DFT results

1. MgTi2Ir [Fm-3m], at the lattice parameters of MgSc2Ir: AM05+SOC density of states N(E) averaged over approximately E_F ± 0.2 eV 1.305 states/eV per atom, mean magnitude of the group velocity on the Fermi surface 1.686 10⁵ m/s
2. infinite-layer LaNiO2, biaxially strained by -1% in the (100) plane: WC density of states N(E) averaged over approximately E_F ± 0.2 eV 0.320 states/eV per atom, mean magnitude of the group velocity on the Fermi surface 4.886 10⁵ m/s, largest local magnetic moment (spin contribution) 0.000 μB
3. MgZr3Pt2PdAl2 [Amm2]: TM density of states N(E) averaged over approximately E_F ± 0.2 eV 0.519 states/eV per atom
4. Ti2VSi3 [Amm2], biaxially strained by +1.6% in the (100) plane: WC density of states N(E) averaged over approximately E_F ± 0.2 eV 0.698 states/eV per atom
5. ScZrNi2 [P4/mmm], at the lattice parameters of ScZrRu2: HISS+SOC density of states N(E) averaged over approximately E_F ± 0.2 eV 0.636 states/eV per atom, mean magnitude of the group velocity on the Fermi surface 5.147 10⁵ m/s
6. Fe2Co [P-3m1]: HSE density of states N(E) averaged over approximately E_F ± 0.2 eV 0.277 states/eV per atom, near-E_F spin polarization -29.92 %, largest local magnetic moment (spin contribution) 3.161 μB
7. NiCu3 [Pmmm]: r²SCAN density of states N(E) averaged over approximately E_F ± 0.2 eV 0.508 states/eV per atom, mean magnitude of the group velocity on the Fermi surface 4.808 10⁵ m/s, polarization-averaged intraband plasma energy 6.092 eV, product of resistivity and electron mean free path, averaged over directions 8.293 10⁻¹⁶ Ω m², total energy with respect to the I4/mmm structure -0.69 meV/atom
8. RuIr2 [P-3m1]: DFT-LDA density of states N(E) averaged over approximately E_F ± 0.2 eV 0.882 states/eV per atom, mean magnitude of the group velocity on the Fermi surface 6.600 10⁵ m/s, polarization-averaged intraband plasma energy 9.769 eV, intraband plasma frequency ω_p (E ∥ ab) 10.19 eV, intraband plasma energy for polarisation parallel to the c axis 8.864 eV, product of resistivity and electron mean free path, averaged over directions 4.023 10⁻¹⁶ Ω m²
9. GeHf2SiSb2 [P-4m2]: r²SCAN density of states N(E) averaged over approximately E_F ± 0.2 eV 0.313 states/eV per atom, polarization-averaged intraband plasma energy 4.526 eV, intraband plasma frequency ω_p (E ∥ ab) 5.215 eV, intraband plasma energy for polarisation parallel to the c axis 2.660 eV, product of resistivity and electron mean free path, averaged over directions 18.00 10⁻¹⁶ Ω m², ρλ figure of merit for basal-plane transport 13.69 10⁻¹⁶ Ω m²
10. Hf3TaCN3 [Pm-3m]: r²SCAN density of states N(E) averaged over approximately E_F ± 0.2 eV 0.296 states/eV per atom
11. Au2Ga2Sn [P-3m1]: r²SCAN+rVV10 density of states N(E) averaged over approximately E_F ± 0.2 eV 0.386 states/eV per atom
12. TaPdS2 [P-6m2], on the lattice of VPdS2: r²SCAN density of states N(E) averaged over approximately E_F ± 0.2 eV 0.417 states/eV per atom, mean magnitude of the group velocity on the Fermi surface 4.217 10⁵ m/s, polarization-averaged intraband plasma energy 3.699 eV, intraband plasma frequency ω_p (E ∥ ab) 3.899 eV, intraband plasma energy for polarisation parallel to the c axis 3.264 eV, product of resistivity and electron mean free path, averaged over directions 17.41 10⁻¹⁶ Ω m²
13. SrLaSi4 [I-4m2]: rMS-RPBEl density of states N(E) averaged over approximately E_F ± 0.2 eV 0.307 states/eV per atom
14. LaAg4Zn2 [I4/mmm], at the lattice parameters of LaAg4Al2: HSE density of states N(E) averaged over approximately E_F ± 0.2 eV 0.406 states/eV per atom
15. Mo6RhAl [Pm-3]: r²SCAN+SOC (remark: doubtful: the average over energy may be far from the value at the Fermi level itself, and can even change the other way) density of states N(E) averaged over approximately E_F ± 0.2 eV 0.958 states/eV per atom
16. AlSn3Cu2 [Fmm2], -2.4% uniaxial strain along [010]: BEEF-vdW density of states N(E) averaged over approximately E_F ± 0.2 eV 0.392 states/eV per atom, strain energy 2.537 meV/atom, uniaxial stress (+ tensile, − compressive) -1.609 GPa
17. Nb4MoN5 [Amm2]: vdW-DF-cx density of states N(E) averaged over approximately E_F ± 0.2 eV 0.272 states/eV per atom
18. Sc3CoAl3Ge2 [P-62m]: HSE12s density of states N(E) averaged over approximately E_F ± 0.2 eV 0.220 states/eV per atom
19. Zr2N2Te [P63/mmc], -2% biaxial strain in the (0001) plane: r²SCAN density of states N(E) averaged over approximately E_F ± 0.2 eV 0.105 states/eV per atom, strain energy 13.08 meV/atom, mean in-plane normal stress in the tension-positive convention -6.441 GPa
20. Cu3Si [Pm-3m]: GGA-PBEsol density of states N(E) averaged over approximately E_F ± 0.2 eV 0.288 states/eV per atom, mean magnitude of the group velocity on the Fermi surface 9.669 10⁵ m/s
21. RbCO3 [R-3c], -3.6% (11-20) biaxial strain, out-of-plane dimension fixed: GGA-PBEsol (remark: doubtful: the average over energy may be far from the value at the Fermi level itself, and can even change the other way) density of states N(E) averaged over approximately E_F ± 0.2 eV 1.086 states/eV per atom
22. Er3InO [Pm-3m], at the lattice parameters of Sc3InO: mBEEF density of states N(E) averaged over approximately E_F ± 0.2 eV 1.297 states/eV per atom, near-E_F spin polarization -78.17 %, largest local magnetic moment (spin contribution) 2.373 μB
23. MAX-phase Ti2GaN, at the lattice parameters of Ti2AlN: r²SCAN density of states N(E) averaged over approximately E_F ± 0.2 eV 0.401 states/eV per atom
24. Ni2S [Cmcm]: rVV10 density of states N(E) averaged over approximately E_F ± 0.2 eV 1.065 states/eV per atom